r2SCAN ΔSCF on r2SCAN+rVV10 geometries predicts that an O atom (bonded to Ru, and to Ga of the surface) of intact adsorbed RuO4 on bare amorphous InGaZnO4 (coverage 0.86 per nm²) (remark: not checked against measurements; one small patch, and a learned potential made the glass; less sure, as electrons probably drifted into a level that the hole pulls down) has an O 1s binding energy shift relative to O bonded to Ru in gas-phase RuO4 of -2.95 eV and a final-state contribution to the O 1s core-level shift relative to O bonded to Ru in gas-phase RuO4 of -2.73 eV.